{"compound": "Al4SnO8", "space_group": "C2/m", "method": "PBE+D3(BJ)", "CBM effective mass [mₑ]": 0.41}